When Cs₂VO₃F (space group Cm, #8) is calculated with r2SCAN+rVV10, the energy of formation is -2.62 eV per atom.
When NaLi₄InO₄ (space group P2/c, #13) is calculated with r2SCAN+rVV10, the energy of formation is -1.95 eV per atom.